{"formula": "tetragonal TiRu2RhAl2", "sg": "P4mm", "xc": "SOGGA", "density of states within about 0.2 eV of the Fermi level [states/eV per atom]": 0.342}
{"formula": "tetragonal AuInPd2", "sg": "P4/mmm", "xc": "N12", "density of states within about 0.2 eV of the Fermi level [states/eV per atom]": 0.299, "elastic constant C11 [GPa]": 149.6, "elastic constant C12 [GPa]": 151.9, "elastic constant C13 [GPa]": 133.1, "elastic constant C33 [GPa]": 193.9, "elastic constant C44 [GPa]": 65.25}
{"formula": "tetragonal TiAu2Zn", "sg": "I4/mmm", "case": "in the unit cell of TiPd2Zn", "xc": "WC", "density of states within about 0.2 eV of the Fermi level [states/eV per atom]": 0.672, "mean Fermi velocity [10⁵ m/s]": 3.371}
{"formula": "tetragonal ScZrSi2P2", "sg": "P4mm", "case": "in the unit cell of ScZrSi2As2", "xc": "r2SCAN", "remark": "doubtful", "density of states within about 0.2 eV of the Fermi level [states/eV per atom]": 0.484}
{"formula": "1T-palladium diselenide", "sg": "P-3m1", "xc": "HSE06", "density of states within about 0.2 eV of the Fermi level [states/eV per atom]": 0.289}
{"formula": "tetragonal MnGaGe", "sg": "P4/nmm", "case": "+0.75% [110]/[001] shear strain", "xc": "LDA", "density of states within about 0.2 eV of the Fermi level [states/eV per atom]": 0.646, "spin polarisation near the Fermi level [%]": -15.95, "largest spin moment on one atom [μB]": 2.165, "energy relative to the unstrained cell [meV/atom]": 0.184, "shear stress [GPa]": 0.590, "experiment": "unstrained MnGaGe (Cu2Sb type, P4/nmm): ordered moment = 1.66 μB (for Mn, M(I) site)"}
{"formula": "monoclinic LiTe2S", "sg": "Cm", "xc": "rVV10", "density of states within about 0.2 eV of the Fermi level [states/eV per atom]": 0.363, "mean Fermi velocity [10⁵ m/s]": 3.870}
{"formula": "Sn5GeSi3C", "sg": "Cm", "xc": "SOGGA", "density of states within about 0.2 eV of the Fermi level [states/eV per atom]": 0.069}